DFT results

When an O atom (bonded to 2 In and 2 Zn; 3.28 Å from the defect) at an O vacancy (charge 0; the missing O was bonded to 2 In and 2 Zn; nearest metals In at 1.6 Å, In at 1.9 Å, Zn at 2.3 Å, Zn at 2.7 Å and Zn at 2.9 Å) in amorphous In-Ga-Zn oxide (In:Ga:Zn = 5:1:6) is calculated with r2SCAN meta-GGA (remark: not checked against measurements; a learned potential made the glass; with the core hole its sign may differ), the ΔEB(O 1s, initial state) with respect to the pristine-film O average is -0.22 eV and the ΔEB(O 1s, initial state) with respect to the same site in the defect-free cell is -0.30 eV.
When an O atom (bonded to 1 Ga and 3 Zn; 3.43 Å from the defect) at an O vacancy with one H 2.4 Å away (charge -1; as H on metal; the missing O was bonded to 1 Ga and 3 Zn; the metals nearest to the vacant site are Zn at 1.6 Å, Ga at 1.8 Å, Zn at 2.0 Å, Zn at 2.5 Å and Zn at 3.5 Å) in amorphous Ga-Zn oxide (Ga:Zn = 1:2) is calculated with r2SCAN meta-GGA (remark: not checked against measurements; a learned potential made the glass; metals trap two of the electrons, and in HSE06 such forms are almost never as stable as charge +1; without the cell's charged background, about 0.2 eV higher per unit of positive charge; with the core hole its sign may differ), the ΔEB(O 1s, initial state) with respect to the pristine-film O average is -0.04 eV and the ΔEB(O 1s, initial state) with respect to the same site in the defect-free cell is -0.14 eV.